Calculated properties

## Mg diffusion along the Σ9 (114)[1-10] symmetric tilt grain boundary in bcc Mo
RPBE results
remark: the same calculation in r2SCAN missed its lab check
migration barrier of the pair of substitutional Mg and a vacancy on Mo sites (along [1-10]): 2.21 eV
migration barrier of the pair of substitutional Mg and a vacancy on Mo sites (along [22-1]): 2.51 eV
migration barrier of the Mg interstitial or interstitialcy (along [22-1]): 2.22 eV